We ran rev-vdW-DF2 on the dissociation of adsorbed WCl into adsorbed W and Cl on the Si-terminated (112) surface of tetragonal WSi₂ precovered with 12.1 Si per nm² (1.24 nm² cell) (remark: this method puts whole depositions too far uphill; the surface itself rearranges; the layer rearranges into a higher form than its reference, and a lower one may exist) and found that its reaction energy with each species adsorbed separately is -0.21 eV.